Computed values

At the HSE06 level, the V$_3$B$_4$ (0 1 0) surface (space group Immm) (6.0 Å thick layer) (remark: doubtful: it includes the strain energy of another functional's geometry) shows a surface energy of 4.09 J/m2.

According to HSE06, the point defect Hf$_\text{Sn}$ in chalcopyrite SnZnAs$_2$ (1 out of 8) has a computed widest gap near the Fermi level of 1.023 eV and a computed gap between filled and empty levels of 1.023 eV. In the lab, undoped SnZnAs2 (I-42d) shows a band gap of 0.73 eV.

At the LAK level, SnCuPd (space group P4/nmm) (remark: doubtful) shows a density of states within about 0.4 eV of the Fermi level of 0.442 states/eV per atom.

At the r2SCAN+D3(BJ) level, the point defect Ta$_\text{Sn}$ (next to 2 S and 4 Se) in Sn$_3$GeS$_3$Se$_5$ (space group Pm) (1 out of 6) (remark: doubtful: the moment doesn't fit the electron count, so bands are partly filled on this k-mesh) shows a net spin moment of the cell of 0.504 μB and a largest spin moment on one atom of 0.142 μB.

According to r2SCAN+SOC, the HfAs (0 0 1) surface (space group Cmcm) (10.9 Å thick layer) has a work function of 3.12 eV.

According to r2SCAN, the point defect Va$_\text{O}^{×}$ (5-fold site) in Mn$_2$K$_3$O$_8$ (space group R$\bar{3}$m) (26 atoms/cell) has a density of states within about 0.4 eV of the Fermi level of 0.332 states/eV per atom, a spin polarisation near the Fermi level of 94.79 %, a net spin moment of the cell of 4 μB and a largest spin moment on one atom of 1.270 μB.

At the PBEsol level, Rb2PBr5 (space group I4mm) shows a shear modulus (Hill average) of 6.67 GPa, a Young's modulus (Hill average) of 16.82 GPa, an elastic constant C11 of 19.38 GPa, an elastic constant C12 of 6.33 GPa and an elastic constant C13 of 8.96 GPa.

At the LDA level, CdCN$_2$ (space group R$\bar{3}$m) shows a computed widest gap near the Fermi level of 2.201 eV and a computed gap between filled and empty levels of 2.201 eV.

At the TM level, a (100) film of TiGeO4 (about 9 Å thick (on the ordered crystal's own axes), with Hf for the outermost Ti) shows an ionization energy of 6.32 eV.

At the vdW-DF-cx level, the (110) surface of Ta2Nb2Mn (space group I4/mmm) (8.9 Å film) shows a work function of 4.16 eV.

According to PBEsol, BiLuO$_4$ (space group P2$_1$/c) (remark: doubtful) has a static dielectric constant of 25.4.

At the HSE06+D3 level, MgSn3O4 (space group C2/m) shows a computed band gap of 1.74 eV.

At the r2SCAN level, the (001) surface of Ag3Al (space group C2/c) (11.7 Å film) shows a mean distance to the nearest neighbour of 2.780 Å, a distance between the film's outermost nuclei of 9.695 Å and a shortest distance between two atoms of 2.754 Å.

According to HSE06, Nb2TiVO8 (space group Cmmm) has a density of states within about 0.4 eV of the Fermi level of 0.184 states/eV per atom, a spin polarisation near the Fermi level of 63.89 % and a largest spin moment on one atom of 1.726 μB.

At the optB86b-vdW level, the point defect Ti$_\text{W}$ (site 2 of 2) in W$_2$Ta$_5$CN$_6$ (space group P3m1) (Ti doping level: 25%) shows a density of states within about 0.4 eV of the Fermi level of 0.308 states/eV per atom.

At the HSEsol level, a (100) thin film of Zr$_2$Ge (about 8 Å thick, with antimony in place of the outermost germanium) shows a density of states within about 0.2 eV of the Fermi level of 0.794 states/eV per atom.